AcCuO₂ [No. 166]
functional: r2SCAN+U
G: 24 GPa
tensile modulus: 67 GPa

Ag2HgSnTe3S [Cm]
functional: r2SCAN+rVV10
G: 13 GPa
tensile modulus: 34 GPa

Fe₄AlGe [No. 12]
functional: DFT (r2SCAN)
G: 71 GPa
tensile modulus: 184 GPa

Na₃VOS₃ [No. 160]
functional: r2SCAN+rVV10
G: 10 GPa
tensile modulus: 27 GPa